Computed values

- ZnCdBi4O12 [Pm], +1.6% biaxial strain in the (100) plane, other dimensions held: GGA-PBE mean in-plane stress, positive in tension 2.848 GPa
- KZnCO3F [P-6m2], on the lattice of KCdCO3F: r²SCAN mean distance to the nearest neighbour 1.763 Å, mean distance from the Zn site to its 2 nearest neighbours 2.218 Å
- PbSi7C4Ge4 [P3m1]: PET-OMAD-S (machine-learned potential) lowest optical phonon at the zone centre (negative if imaginary) 14.33 cm⁻¹
- ScGaZnO4 [Imma]: SevenNet-0 (machine-learned potential) volume 11.6 Å³/atom
- Hf3SnSe4Te4, isolated sheet: rSCAN computed band gap 0.00 eV
- GaP [P-6m2]: GFN1-xTB (tight binding) energy relative to the R-3m structure 348.7 meV/atom
- hafnium niobium oxide (HfNbO4) [Pmn2_1], at 2 GPa: GGA-PBE lattice constant a 3.103 Å, lattice constant b 9.725 Å, lattice constant c 4.884 Å, density 7.557 g/cm³, mean distance to the nearest neighbour 2.041 Å, mean distance from the Nb site to its 6 nearest neighbours 2.071 Å
- tungsten vanadium sulfide (WVS4) [P-6m2], +1% biaxial strain in the (0001) plane: HSE06 net magnetic moment 0.17 μB/atom